{"compound": "Ba4Cu2Sc2O9", "space_group": "#69", "method": "r²SCAN", "volumetric mass density [g/cc]": 5.56, "E_compound − E_competing phases [meV/atom]": 8, "cohesive energy [eV per atom]": 5.62}
{"compound": "In2AlP3", "space_group": "#119", "method": "r²SCAN+rVV10", "volumetric mass density [g/cc]": 4.09, "E_compound − E_competing phases [meV/atom]": 14, "cohesive energy [eV per atom]": 3.74}